Calculated properties

With HSE06 hybrid DFT, we obtain for Ir on the Hf site in monoclinic HfO2 [P2_1/c, no. 14] (total spin moment of 1 μB in the -4 charge state and 0 μB in the -5 charge state, with a metastable structure in the -4 charge state) (remark: it has rearranged away from the named sites; one charge is never the lowest (negative U); such energies were too low in their lab check) a vertical emission energy for radiative electron capture at charge state -4 of 0.13 eV and a vertical photoionisation energy for electron release from charge state -5 of 2.35 eV.
Calculations on S on Si's site in 4H-SiC [P63mc] (on the quasi-cubic site of Si, net spin 1 μB at charge +1 and 0 μB at charge 0) with HISS (remark: the same atoms are lower as another defect; such values missed their lab check) yield a vertical emission energy for radiative electron capture at charge state +1 of 0.64 eV, a vertical photoionisation energy for electron release from charge state 0 of 1.61 eV, a vertical optical emission energy, defect to valence band, charge 0 before capture of 2.07 eV and a vertical optical transition energy for hole ionization at q = +1 of 3.04 eV.
With HSE06 hybrid DFT, we obtain for a Sn–H defect pair (Sn_{Si}–H_{i}) in Si-I (total spin moment of 0 μB in the +1 charge state and 1 μB in the 0 charge state, with a metastable structure in the +1 charge state) (remark: one charge is never the lowest (negative U); such energies were too low in their lab check) a vertical emission energy for radiative electron capture at charge state +1 of 0.90 eV and a vertical optical transition energy for hole ionization at q = +1 of 0.24 eV.
Calculations on Ru on the Al site in α-Al2O3 [R-3c, no. 167] (spin state with total moment 3 μB for defect charge +2 and 2 μB for defect charge +1) with HSE06 hybrid DFT (remark: such energies were too low in their lab check) yield a vertical emission energy for radiative electron capture at charge state +2 of 5.68 eV, a vertical photoionisation energy for electron release from charge state +1 of 7.69 eV, a vertical optical emission energy, defect to valence band, charge +1 before capture of 0.42 eV and a vertical optical transition energy for hole ionization at q = +2 of 2.43 eV.
With HSE06 hybrid DFT, we obtain for S on O's site next to a vacancy of O in alpha-quartz SiO2 [P3221] (net spin 1 μB at charge +1 and 0 μB at charge 0, in a metastable form at charge 0) (remark: one charge is never the lowest (negative U); such energies were too low in their lab check) a vertical emission energy for radiative electron capture at charge state +1 of 1.49 eV, a vertical photoionisation energy for electron release from charge state 0 of 4.39 eV, a vertical optical emission energy, defect to valence band, charge 0 before capture of 3.44 eV and a vertical optical transition energy for hole ionization at q = +1 of 6.33 eV.
With DD-r2SCAN, we obtain for a C interstitial in beta-Si3N4 (total spin moment of 1 μB in the -1 charge state and 0 μB in the -2 charge state, with a metastable structure in the -2 charge state) (remark: such values missed their lab check) a vertical emission energy for radiative electron capture at charge state -1 of 1.47 eV, a vertical photoionisation energy for electron release from charge state -2 of 4.37 eV, a vertical optical emission energy, defect to valence band, charge -2 before capture of 2.58 eV and a vertical optical transition energy for hole ionization at q = -1 of 5.48 eV.